Simulation summary

Compound	Space group	Functional	Result
Ba5Cd2As4O2	C2/m	r2SCAN+rVV10	mean atoms-in-molecules (AIM) basin volume for Ba 26.3 Å³; mean atoms-in-molecules (AIM) basin volume for Cd 21.7 Å³; mean atoms-in-molecules (AIM) basin volume for As 33.0 Å³; mean atoms-in-molecules (AIM) basin volume for O 17.6 Å³
Hf2AuSb3	P-4m2	r²SCAN	atomic volume 23 Å3/atom
monoclinic BaGeO<sub>5</sub>Ru	C2/c	r²SCAN	average QTAIM charge of Ba 1.63 e; average QTAIM charge of Ge 2.43 e; average QTAIM charge of Ru 1.90 e; average QTAIM charge of O -1.19 e
orthorhombic Pt<sub>2</sub>ScZn	Pmmn	r²SCAN	width of the hyperbolic region 0.00 eV; avg. Im ε<sub>inter</sub> for λ from 800 to 2500 nm 28